Within r2SCAN+rVV10, the cesium magnesium indium chloride CsMgInCl6 [P312] is found to have a mean Bader charge (Cs) of 0.90 e, a mean Bader charge (Mg) of 1.74 e, a mean Bader charge (In) of 1.76 e and a mean Bader charge (Cl) of -0.73 e.